When the reaction Mg(C5H5)2(g) → MgC5H5* + C5H5* (dissociative adsorption; MgC5H5 goes to the N atom and C5H5 to the Ga atom) at two top atoms that face each other across a trough (bare Ga and bare N) on clean GaN(10-10) (1.32 nm² cell) is calculated with r2SCAN+rVV10 (remark: not checked against measurements), the reaction energy (from the separated reactants to the product) is -2.47 eV.
When the reaction HCOOH* → HCOO* + H* on Ir(111) precovered with 3.9 CO per nm² (1.03 nm² cell) is calculated with r2SCAN+rVV10//rev-vdW-DF2 (remark: not checked against measurements), the reaction energy (each species adsorbed separately) is -0.59 eV.
When the reaction Zr(C2H5)Cp2Cl* + H* → ZrCp2Cl* + C2H6* on Al-terminated D023-ZrAl3(110) is calculated with RPBE//rev-vdW-DF2 (remark: this method puts whole depositions too far uphill), the reaction energy (each species adsorbed separately) is -0.83 eV.
When the reaction Ta(HN(CH3)2)(N(CH3)2)3N* → Ta(N(CH3)2)3N* + HN(CH3)2* on N-terminated ε-TaN(10-11) is calculated with optB88-vdW//rev-vdW-DF2 (remark: this method puts whole depositions too far uphill), the reaction energy (each species adsorbed separately) is -1.61 eV.
When surface decomposition of Al(CH3)3Cl* to Al(CH3)3* + Cl* on the Al termination of Ni2Al3(10-11) is calculated with rev-vdW-DF2 (remark: this method puts whole depositions too far uphill), the reaction energy (each species adsorbed separately) is -0.32 eV.
When the reaction HCl* → Cl* + H* on Si-terminated Mo3Si(110) precovered with 8.9 C per nm² (1.35 nm² cell) is calculated with optB88-vdW//rev-vdW-DF2 (remark: not checked against measurements; the surface itself rearranges; may include a further rebuilding of the surface), the reaction energy (each species adsorbed separately) is -1.78 eV.
We ran rev-vdW-DF2 on surface decomposition of CHCHCHCHCH* to CHCHCHCHC* + H* on the Si termination of Mo5Si3(110) (remark: not checked against measurements) and found that its reaction energy (each species adsorbed separately) is 0.04 eV.
When surface decomposition of AlH2Cl* to AlH2* + Cl* on the Al termination of NiAl(100) is calculated with rev-vdW-DF2 (remark: this method puts whole depositions too far uphill), the reaction energy (each species adsorbed separately) is -0.19 eV.